Simulation summary

r²SCAN ΔSCF on r²SCAN+rVV10 geometries predicts that a surface Cu atom (bonded to 9 Cu, and to Ru of the adsorbate; level with the adsorbate-free surface's top heavy atom; one of 2 alike) beside intact adsorbed tricarbonyl(1,3-cyclohexadiene)ruthenium on bare (111)-oriented copper surface (coverage = 1.14/nm2) (remark: its lab check passed, but had no case like this; partly dissociated, with a bond stretched by over 18%; at best metastable, as a reacted form is lower) has a core-level Cu 2p3/2 binding energy (from the Fermi level, calibrated to one measured line) of 932.63 eV, a core-level Cu 2p3/2 binding-energy shift (relative to the substrate's own line) of -0.17 eV, an initial-state part of the Cu 2p3/2 shift (relative to the substrate's own line) of -0.20 eV and a final-state (screening) part of the Cu 2p3/2 shift (relative to the substrate's own line) of 0.03 eV.